DFT results

Calculations on SnNb3O6 [P6_3/mcm] with r2SCAN meta-GGA yield a net spin moment of 0.0 μB/atom.

Calculations on Mg2HfVO6 [P1] with r2SCAN+U yield a modulus of the vanadium nuclear quadrupole coupling e²Qq/h of 9.97 MHz and a highest V NQR frequency of 2.13 MHz.